We ran r²SCAN+rVV10 on Ba3Pt2As4 in C2/m and found that its average QTAIM charge of Ba is 1.32 e, its average QTAIM charge of Pt is -0.87 e and its average QTAIM charge of As is -0.55 e.
We ran r2SCAN on AgNi4La2Sb3 in P-4m2, No. 115 and found that its EFG tensor eigenvalue Vzz for La is -0.87 ×10²¹ V/m², its EFG asymmetry parameter η at the La site is 0.87, its magnitude of e²qQ/h at the La site is 4.36 MHz, its highest-frequency La NQR line is 0.858 MHz, its EFG tensor eigenvalue Vzz for Ag is 6.69 ×10²¹ V/m² and its EFG asymmetry parameter η at the Ag site is 0.00.
When LaCa3As3 in P213, No. 198 is calculated with r²SCAN+rVV10, the electron DOS effective mass is 4.9 m_e, the effective density of states at the conduction band edge at 300 K is 2.7e+20 cm^-3, the energy distance from the lowest conduction band to the next is 0.00 eV, the mh* is 0.45 m_e, the effective hole mass for density of states calculations is 0.86 m_e and the effective density of states at the valence band edge at 300 K is 2e+19 cm^-3.
When Ni9Hf2Ge in P4/mmm, No. 123 is calculated with r2SCAN, the mean atoms-in-molecules (AIM) basin volume for Hf is 11.8 Å3, the mean atoms-in-molecules (AIM) basin volume for Ni is 12.0 Å3 and the mean atoms-in-molecules (AIM) basin volume for Ge is 12.7 Å3.
We ran r2SCAN on AgCu2La5 in I4/mcm, No. 140 and found that its Js is 0.11 T and its spin polarization P at the Fermi energy is 12 %.
When C12H12N4O8P2Zn2 in P21/c is calculated with r²SCAN+rVV10, the mean atoms-in-molecules (AIM) basin volume for Zn is 10.8 Å3, the mean atoms-in-molecules (AIM) basin volume for C is 9.8 Å3, the mean atoms-in-molecules (AIM) basin volume for P is 2.9 Å3, the mean atoms-in-molecules (AIM) basin volume for O is 16.8 Å3, the mean atoms-in-molecules (AIM) basin volume for N is 12.1 Å3 and the mean atoms-in-molecules (AIM) basin volume for H is 4.8 Å3.
We ran r2SCAN on Be2(BO3)Br in R-3c and found that its electron DOS effective mass is 0.46 m_e, its effective density of states at the conduction band edge at 300 K is 7.7e+18 cm^-3, its energy distance from the lowest conduction band to the next is 0.32 eV, its mh* is 2.8 m_e, its effective hole mass for density of states calculations is 3.8 m_e and its effective density of states at the valence band edge at 300 K is 1.8e+20 cm^-3.
We ran r2SCAN on Co2Sr2O5 in C2, No. 5 and found that its ⟨μ_spin(Co)⟩ including induced moments is 3.63 μB.
When ZrVTe4 in P2/m is calculated with HSE06, the calculated band gap is 0.0 eV.
When AlTi5Sb3 in P63/mcm, No. 193 is calculated with r2SCAN, the intraband plasma frequency is 2.01 eV, the Fermi velocity vF (rms) is 2.12 ×10⁵ m/s, the ρλ is 28.6 ×10⁻¹⁶ Ω m², the minimum plasma frequency is 1.95 eV, the maximum plasma energy ħω_p is 2.12 eV and the product of resistivity and electron mean free path along the most favourable axis is 28.5 ×10⁻¹⁶ Ω m².
When FeRuPtGa in F-43m is calculated with r²SCAN + SOC, the spin magnetization μ₀M is 0.95 T.
When C20H12Br5I in P-1, No. 2 is calculated with r²SCAN+rVV10, the occupation n_2p per C atom is 3.1, the occupation n_1s per H atom is 0.7, the DOS-weighted average of E − E_VBM over occupied H 1s states is -5.81 eV, the occupation n_5p per I atom is 4.9, the DOS-weighted average of E − E_VBM over occupied I 5p states is -1.37 eV and the occupation n_4p per Br atom is 5.1.
We ran r2SCAN on CsKPuF6 in P-31c and found that its Js is 0.21 T.
When CrSrCsS4 in P21/m, No. 11 is calculated with r²SCAN+rVV10, the first-neighbor distance r(Cr–S) is 2.10 angstrom, the first-neighbor distance r(Sr–S) is 2.98 angstrom and the first-neighbor distance r(Cs–S) is 3.46 angstrom.
When RuAl4 in Cm is calculated with r2SCAN, the lightness (L*) is 76, the colour parameter a* is 0.00, the CIE 1976 b* coordinate is -1 and the chroma C* is 1.
When Cu2InAl3 in P-4m2 is calculated with r2SCAN, the EFG tensor eigenvalue Vzz for Cu is 0.28 ×10²¹ V/m², the EFG asymmetry parameter η at the Cu site is 0.81, the magnitude of e²qQ/h at the Cu site is 1.51 MHz, the highest-frequency Cu NQR line is 0.835 MHz, the EFG tensor eigenvalue Vzz for In is -0.80 ×10²¹ V/m² and the EFG asymmetry parameter η at the In site is 0.00.